- reaction TiCpNCl3* → TiCpCl3* + N* on N/Ti-terminated TiN(100): harmonic transition-state theory on rev-vdW-DF2 (remark: this method missed its lab check on barriers; no saddle was found on the path) log₁₀ of the forward rate constant kf (s⁻¹) at 200 °C -16.0, log₁₀ of the forward rate constant kf (s⁻¹) at 300 °C -10.8, log₁₀ of the forward rate constant kf (s⁻¹) at 400 °C -7.1
- reaction Al(N(CH3)2)3* → Al(N(CH3)2)2* + N(CH3)2* on Al/Sc-terminated Al3Sc(111) precovered with 2.0 acac per nm², 2.03 nm² cell, acac: acetylacetonate: harmonic transition-state theory on rev-vdW-DF2 (remark: this method missed its lab check on clean surfaces' barriers; the layer rearranges into a higher form than its reference, and a lower one may exist; may be too fast, as any rise to the separated fragments isn't counted) log₁₀ of the forward rate constant kf (s⁻¹) at 200 °C 5.2, log₁₀ of the forward rate constant kf (s⁻¹) at 300 °C 6.6, log₁₀ of the forward rate constant kf (s⁻¹) at 400 °C 7.6